Calculations on solute Hf atoms in cubic W [Im-3m] with PBEsol on r²SCAN geometries (remark: the same calculation in r2SCAN missed its lab check on differences between solutes) yield an equilibrium E_a for diffusion via vacancies, from the ground-state site of 5.13 eV. Calculations on solute Be atoms in cubic Mo [Im-3m] with optB86b-vdW on r²SCAN geometries (remark: the same calculation in r2SCAN missed its lab check on differences between solutes) yield an equilibrium E_a for diffusion via vacancies, from the ground-state site of 4.07 eV. With PBEsol on r²SCAN geometries, we obtain for solute Ni atoms in cubic Au [Fm-3m] (remark: the same calculation in r2SCAN missed its lab check on differences between solutes) an equilibrium E_a for diffusion via vacancies, from the ground-state site of 1.56 eV. Calculations on solute Na atoms in cubic Ag [Fm-3m] with PBEsol on r²SCAN geometries (remark: the same calculation in r2SCAN missed its lab check on differences between solutes) yield an equilibrium E_a for diffusion via vacancies, from the ground-state site of 1.55 eV.